{"formula": "rhombohedral Cd3Zn4S3Te4", "sg": "No. 160", "xc": "r2SCAN+D3(BJ)-ATM", "computed widest gap near the Fermi level [eV]": 0.343, "computed gap between filled and empty levels [eV]": 0.343}
{"formula": "tetragonal Hf2CuGa2", "sg": "No. 127", "xc": "PET-OMAD-S (machine-learned potential)", "volume [Å³/atom]": 16.8}
{"formula": "tetragonal Hf12ZrAl3", "sg": "No. 123", "case": "Zr_Al^0 defect (site 2 of 2), 32-atom supercell, referenced to the pure elements", "xc": "r²SCAN", "formation energy [eV]": 1.74}
{"formula": "tetragonal TaZn2Ga4", "sg": "No. 139", "case": "Ga_i^0 defect, 28 atoms per supercell", "xc": "GGA-PBEsol", "density of states within about 0.4 eV of the Fermi level [states/eV per atom]": 0.360}
{"formula": "Na3Ba3As2Bi", "case": "slab model of the (10-10) surface, roughly 7 angstroms thick, using the ordered phase's crystallographic axes, outermost barium atoms replaced by strontium", "xc": "HISS", "ionization potential [eV]": 2.82}
{"formula": "Fe6CoNi", "sg": "P4/mmm", "xc": "LDA", "density of states within about 0.4 eV of the Fermi level [states/eV per atom]": 1.126, "spin polarisation near the Fermi level [%]": -22.85, "largest spin moment on one atom [μB]": 2.471, "magnetocrystalline anisotropy (positive for an easy axis) [meV/atom]": 0.010, "magnetocrystalline anisotropy per volume (positive for an easy axis) [MJ/m³]": 0.157, "orbital moment of the most magnetic element [μB]": 0.052}
{"formula": "monoclinic NaLi3Cu2As2", "sg": "No. 6", "xc": "GGA-PBEsol", "formation energy [eV/atom]": -0.42}
{"formula": "monoclinic Tl5F3Br2(0 1 0) slab", "sg": "No. 12", "case": "4.3 Å thick layer", "xc": "HSE", "ionization potential [eV]": 5.76}